{"compound": "hexagonal Mn3SnGe2", "space_group": "P6/mmm", "method": "HSE06 hybrid DFT", "computed band gap [eV]": 0.00}
{"compound": "tetragonal ZrPdCu", "space_group": "I4mm", "method": "DFT-LDA", "density of states within about 0.2 eV of the Fermi level [states/eV per atom]": 0.511, "mean Fermi velocity [10⁵ m/s]": 4.174}